First-principles data

Task: estimate the MACE-MPA-0 (machine-learned potential) result for the neutral point defect V_P in ThCr2Si2-type Co2LaP2 (I4/mmm) (relative to the pure elements, supercell of 25 atoms).
Answer: energy of formation 3.11 eV